First-principles data

crystal & case & method & remark & Arrhenius activation energy for molecular desorption (250 °C) [eV] & log10 of the rate coefficient for molecular desorption in s⁻¹ at 150 °C & log10 of the rate coefficient for molecular desorption in s⁻¹ at 250 °C & log10 of the rate coefficient for molecular desorption in s⁻¹ at 350 °C \\
\hline
amorphous HfO2 with 6.7 OH per nm² & (cyclopentadienyl)tris(dimethylamido)zirconium adsorbed on a full inhibitor layer of butanethiol (bound by BuSH + OH* → C4H9S* + H2O; 3.3 per nm²), less one molecule per cell,, 1.19 nm² cell & transition-state theory on HSE06-D3(BJ)//r2SCAN+rVV10 & not checked against measurements; one patch of a glass that a learned potential made; with estimated vibrations & 0.96 & 7.5 & 9.8 & 11.2 \\